First-principles data

[band alignment (HSE06, as a correction to r2SCAN)] Ca₂AlTaO₆(001) surface [P2₁/c], against: SiC (remark: from the mean of two faces 1.8 eV apart; about 2.0 eV less on a face of like energy): HSE06 conduction band offset relative to cubic SiC = 3.75 eV